First-principles data

sp²-bonded a-BN with one extra In atom, defect charge +3, energetically preferred site of each cell, arithmetic mean over cells | r²SCAN (remark: this method missed its lab check; the glass is a bond-switching model; charge or spin leaves the guest in some cells; an electronic state is unsure) | shortest In–X distance (X = any atom): 2.29 Å
single In interstitial in low-density amorphous SiO₂, defect charge +1, energetically preferred site of each cell, arithmetic mean over cells | r²SCAN (remark: this method missed its lab check; the glass is a bond-switching model) | shortest In–X distance (X = any atom): 2.74 Å
an extra In atom in borosilicate glass with four B to 15 Si, charge 0, mean over cells' lowest sites | r²SCAN (remark: this method missed its lab check; the glass is a bond-switching model) | shortest In–X distance (X = any atom): 2.75 Å
interstitial In atom in amorphous hydrogenated silicon nitride, a-SiN:H, containing 20 at.% H, defect charge +3, energetically preferred site of each cell, arithmetic mean over cells | r²SCAN (remark: this method missed its lab check; the glass is a bond-switching model; the guest binds to a flaw of the glass in some cells) | shortest In–X distance (X = any atom): 2.12 Å
Rh (No. 225), Rh-site In impurity at the 60° dislocation (b = 1/2⟨110⟩), b = 1/2⟨110⟩, ξ ∥ ⟨110⟩, (111) glide plane, defect repeated periodically every 8.0 Å along the line | GGA-PBEsol | distance between In and its closest neighboring atom in the bulk: 2.7 Å | net charge on the indium atom from Löwdin population analysis, in the bulk: -0.64 e
an extra In atom in hydrogenated amorphous silicon carbonitride (SiCN:H) with 39% H, charge +2, mean over cells' lowest sites | r²SCAN (remark: this method missed its lab check; the glass is a bond-switching model; charge or spin leaves the guest in some cells) | shortest In–X distance (X = any atom): 2.38 Å
Si (No. 227), indium replacing silicon at the Shockley partial of 30° character, Burgers vector 1/6⟨112⟩, line along ⟨110⟩, glide plane (111), core structure: glide set, with its core atoms paired along the line, one defect per 15.4 Å of line | r²SCAN | distance between indium and its closest atom in the bulk, charge -1: 2.51 Å | net charge on the indium atom from Löwdin population analysis, for the bulk defect with total charge -1: -0.07 e
InP (No. 216), In_P substitutional defect in the P core of a 60° full dislocation, Burgers vector 1/2⟨110⟩, line along ⟨110⟩, glide plane (111), core structure: glide set, with a 5/7 ring and a single period, one defect per 16.7 Å of line | r²SCAN | distance between indium and its closest atom in the bulk, charge 0: 2.74 Å | net charge on the indium atom from Löwdin population analysis, for the bulk defect with total charge 0: -0.16 e | Hirshfeld μ(In), bulk site, charge state 0: 0.51 μB | relaxation volume in the bulk, charge state 0: 18.3 Å^3
AlAs (No. 216), In substituting for Al at the (110) antiphase boundary, laterally displaced from the ideal structure, net charge 0 e (e > 0) | r²SCAN | d_NN(In), site closest to fault plane: 2.595 Å | shortest interatomic distance to In at a site far from the fault: 2.6 Å | ΔV_rel at a site remote from the fault plane: 9.7 Å^3